{"formula": "pre-reactive complex in the gas-phase reaction of PtCl₂(CO)₂ with HN(CH₃)₂ forming Pt(N(CH₃)₂)Cl(CO)₂ and HCl", "case": "singlet", "xc": "ωB97X-D3(BJ)", "length of the Pt–Cl bond that is cleaved in the reaction [Å]": 2.31, "Mayer bond order of the Pt–Cl bond broken in the reaction": 0.76, "length of the H–N bond that is cleaved in the reaction [Å]": 1.01, "Mayer bond order of the H–N bond broken in the reaction": 0.95, "Pt-N internuclear distance for the bond formed in going from reactants to products [Å]": 2.71, "Pt–N Mayer BO (bond made in the reaction)": 0.04}
{"formula": "bimolecular gas-phase insertion step SiCl₂ + PtCl₂(CO)₂ → Pt(SiCl₃)Cl(CO)₂", "xc": "ωB97X-D3(BJ)", "Pt–Cl bond distance (reacting bond, first reactant) [Å]": 2.28, "Mayer bond order in reactant 1 of the Pt–Cl bond involved in the reaction": 0.81, "Hirshfeld stockholder charge of the first reactant's platinum atom [e]": 0.33}
{"formula": "gas-phase ligand exchange Pt(CH3)2(cod) + SiH2Cl2 → Pt(CH3)(cod)Cl + SiH2ClCH3", "case": "cod: 1,5-cyclooctadiene", "xc": "ωB97X-D3(BJ)", "newly formed Pt–Cl bond distance in product 1 [Å]": 2.31, "first-product Mayer bond order for the newly created Pt–Cl bond": 0.78, "Hirshfeld charge q(Pt) in the first product [e]": 0.39, "length of the newly formed Si–C bond in the second product [Å]": 1.86, "Mayer bond index for the Si-C bond formed in the second product": 1.13, "partial atomic charge of silicon in the second product (Hirshfeld method) [e]": 0.35}
{"formula": "association complex formed by PtCl₂(CO)₂ and Al(CH₃)₃ in the gas phase before they exchange ligands to yield Pt(CH₃)Cl(CO)₂ and Al(CH₃)₂Cl", "case": "singlet", "xc": "ωB97X-D3(BJ)", "length of the Pt–Cl bond that is cleaved in the reaction [Å]": 2.31, "Mayer bond order of the Pt–Cl bond broken in the reaction": 0.65, "length of the Al–C bond that is cleaved in the reaction [Å]": 1.97, "Mayer bond order of the Al–C bond broken in the reaction": 1.02, "Pt-C internuclear distance for the bond formed in going from reactants to products [Å]": 3.33, "Pt–C Mayer BO (bond made in the reaction)": 0.06}